compound & symmetry & case & theory & remark & result & measured \\
\hline
cubic LiCo$_2$Ge & Fm$\bar{3}$m, #225 & - & DFT (r2SCAN) & - & crystal density 7.61 g/cm3; E$_{hull}$ (compound itself excluded from the hull) 95 meV/atom; crystal binding energy relative to isolated atoms 3.80 eV/atom; Fermi-level density of states 0.33 per eV per atom & - \\
Ta3Au & R-3m & (13-41) surface & DFT (r2SCAN) & - & surface energy σ 2.4 J/m2 & - \\
Th2ScC2As & P63/mmc & - & DFT (r2SCAN) & - & V/N 20 Å³ per atom & - \\
triclinic NaGdGe$_{28}$Te$_6$Se$_{24}$ & P1, #1 & - & DFT (r2SCAN) & - & ΔE$_f$ -0.2 eV/atom & - \\
rhombohedral CeThO$_4$ & R$\bar{3}$m, #166 & - & DFT-PBEsol & - & G 86 GPa; Young modulus 226 GPa & - \\
trigonal Mn$_2$Fe$_7$Si$_3$ & P3m1, #156 & - & DFT (r2SCAN) & the magnetic order is undecided & maximum local moment m$_{max}$ 2.88 Bohr magnetons; magnetic polarization J 1.15 T; absolute spin polarisation at the Fermi level 26 %; ferromagnetic stabilization energy relative to the lowest competing magnetic order -26 meV per magnetic atom & - \\
rhombohedral Hf$_2$Ta$_2$GaC$_3$ & R$\bar{3}$m, #166 & - & DFT (r2SCAN) & - & bulk modulus K 213 GPa & - \\
cubic Mg$_7$Fe$_2$O$_9$ & Fm$\bar{3}$m, #225 & - & r2SCAN+U & - & computed min. direct gap 3.04 eV & - \\
triclinic Ca$_6$VMo$_5$O$_{24}$ & P$\bar{1}$, #2 & - & r2SCAN+U & - & bulk modulus K 84 GPa & - \\
Pt3Cu4Be16Ge & R3m & - & DFT (r2SCAN) & - & V/N 9 Å³ per atom & - \\
trigonal Ba$_{24}$Ir(BO$_3$)$_8$P$_7$ & P$\bar{3}$m1, #164 & - & DFT (r2SCAN) & - & net spin moment 0.0 Bohr magnetons per atom & - \\
trigonal GdIn$_3$Ga$_8$F$_{36}$ & P$\bar{3}$, #147 & - & DFT (r2SCAN) & - & ΔE$_f$ -3.0 eV/atom & - \\
Nb14C6NTe7Se7 & P3 & - & r2SCAN+rVV10 & - & ΔE$_f$ -0.8 eV/atom & - \\
La₁₆In₁₄SnRuO₄₈ & P1̄ & - & HSEsol & - & ΔE$_f$ -2.7 eV/atom & - \\
CuAlS2 & P3m1 & - & hybrid DFT (HSE06) & - & computed min. direct gap 2.78 eV & CuAlS2 (chalcopyrite, I-42d): band gap = 3.49 eV \\
hexagonal Cu$_3$Ta$_7$O$_{19}$ & P6$_3$/m, #176 & - & r2SCAN+U & - & computed energy band gap 1.9 eV & - \\
orthorhombic barium germanate (BaGeO$_3$) & Cmcm, #63 & - & DFT (r2SCAN) & - & V/N 18 Å³ per atom & - \\
tetragonal calcium peroxide (CaO$_2$) & P4$_2$/mnm, #136 & - & DFT (r2SCAN) & - & net spin moment 0.0 Bohr magnetons per atom & - \\
rhombohedral Ni$_2$Pd$_2$Pt & R$\bar{3}$m, #166 & - & DFT (r2SCAN) & - & G 83 GPa; Young modulus 218 GPa & - \\
KMgSnSbO6 & P-3 & (0001) surface & r2SCAN+rVV10 & - & surface energy σ 0.3 J/m2 & - \\
(110)-oriented cubic HfRe surface & Fd$\bar{3}$m, #227 & - & DFT-PBEsol & - & surface energy σ 2.4 J/m2 & - \\
Mg3CdS4 & P-43m & - & r2SCANh & - & computed energy band gap 3.9 eV & - \\
(113)-oriented tetragonal SmCoGa$_5$ surface & P4/mmm, #123 & no spin & DFT (r2SCAN) & - & work function φ 4.0 eV & - \\
La3RuPt2In3 & P-62m & - & DFT (r2SCAN) & - & crystal density 9.70 g/cm3; E$_{hull}$ (compound itself excluded from the hull) 15 meV/atom; crystal binding energy relative to isolated atoms 4.95 eV/atom; Fermi-level density of states 0.82 per eV per atom & - \\